Calculated properties

Compound  Symmetry  System  Method  Smallest ħω of the three localized P modes in a rigid host lattice [meV]  Energy quantum of the second-highest of the three localised phosphorus vibrations with the host held fixed [meV]  Highest vibrational mode energy ħω of P (host atoms fixed) [meV]
tetragonal titanium trialuminide (TiAl<sub>3</sub>)  I4/mmm  one P atom captured by the Al monovacancy, symmetry-distinct Al site of lowest energy, 4 P–Ti and 8 P–Al contacts  r2SCAN  22  34  34